DFT-PBE gives the v_Al⁰ defect in cubic Mo₆AlSi (Pm3̄, cubic) (supercell of 32 atoms) a D(E) averaged from about 0.4 eV below to about 0.4 eV above E_F of 0.479 states/eV per atom.

BLYP gives tetragonal BaSrHfZrO₆ (I4̄, tetragonal) a formation energy per atom of -3.46 eV atom⁻¹.

RPBE predicts that a free-standing 2D crystal of monoclinic Hf₃Zr₂S₁₀ (C2/m, monoclinic) (2-layer-thick film) has an E_vac − E_VBM of 6.28 eV.

DFT-PBE gives a (112̄0)-oriented rhombohedral Al₂AsSb surface (R3m, rhombohedral) (6.3 Å thick) (remark: doubtful: it includes the strain energy of another functional's geometry) a surface energy per unit area of 0.61 J m-2.